Computed values

VTiC(112̄0) surface (R3m) (6.0 Å film) was studied in r2SCAN meta-GGA, where its surface energy σ equals 3.10 J m-2.
Within PET-MAD-S 1.6+D3(BJ) (machine-learned potential), Cd₂MgSTe₂(112̄0) surface (P3m1) (6.6 Å film) is found to have a surface energy σ of 0.45 J m-2.
The (010) surface of ScSbTe3 (Pnma) (8.4 Å film) was studied in r2SCAN meta-GGA, where its surface energy σ equals 0.35 J m-2.
GaCu₂Ca₂(010) surface (C2/c) (11.1 Å film) was studied in HSE06 hybrid DFT (remark: doubtful: it includes the strain energy of another functional's geometry), where its surface energy σ equals 0.86 J m-2.
Al₃TiHf₂(101̄0) surface (P6₃/mmc) (4.6 Å film) was studied in HSE06 hybrid DFT (remark: doubtful: it includes the strain energy of another functional's geometry), where its surface energy σ equals 1.78 J m-2.
Within SevenNet-l3i5 (machine-learned potential), TiZrAs₂(112̄0) surface (P3̄m1) (5.5 Å film) is found to have a surface energy σ of 1.26 J m-2.
MoW₂Nb₂(010) surface (Fmm2) (6.8 Å film) was studied in HISS (remark: doubtful: it includes the strain energy of another functional's geometry), where its surface energy σ equals 3.40 J m-2.
CsSbF₄(100) surface (C2) (15.1 Å film) was studied in DFT (PBEsol), where its surface energy σ equals 0.10 J m-2.
Within DFT (PBEsol), Zn₂AgLa(001) surface (Pnma) (5.1 Å film) is found to have a surface energy σ of 1.06 J m-2.
Within HSE06 hybrid DFT, Ni₂IrSb₆(112̄0) surface (P3̄1m) (13.3 Å film) (remark: doubtful: it includes the strain energy of another functional's geometry) is found to have a surface energy σ of 1.13 J m-2.
ZrSrPI(112̄0) surface (R3m) (4.0 Å film) was studied in PET-MAD-S 1.6 (machine-learned potential), where its surface energy σ equals 0.72 J m-2.
Within HSE06 hybrid DFT, the (111) surface of Li2PtH6 (Fm-3m) (11.4 Å film) is found to have a surface energy σ of 0.14 J m-2.